Computed values

## Ba2SiTe4 (#40)
r²SCAN results
heat of formation: -1.27 eV atom⁻¹

## Y2GeO5 (C2/c)
r²SCAN results
heat of formation: -3.19 eV atom⁻¹